Simulation summary

Task: estimate the GGA-PBE result for a (0001) surface slab of WSi$_{2}$ (about 9 Å thick, with arsenic in place of the outermost silicon).
Answer: ⟨d$_{NN}$⟩ 2.519 Å, geometric thickness (center to center of the outermost atoms) 7.088 Å and distance from a substituted site to the nearest host atom in the film 2.687 Å